## CH<sub>3</sub>CH<sub>2</sub>CH* dissociation to CH<sub>3</sub>CH<sub>2</sub>C* + H* at the (110) surface of molybdenum
RPBE//rev-vdW-DF2 results
remark: not checked against measurements
reaction energy E<sub>rxn</sub>, non-interacting separate adsorbates: -0.81 eV

## reaction O2* → 2 O* on Ir(111) precovered with 1.9 (MeCp) per nm², simulation cell of 1.61 nm² in the surface plane
r²SCAN+rVV10//rev-vdW-DF2 results
remark: not checked against measurements
reaction energy E<sub>rxn</sub>, non-interacting separate adsorbates: -2.52 eV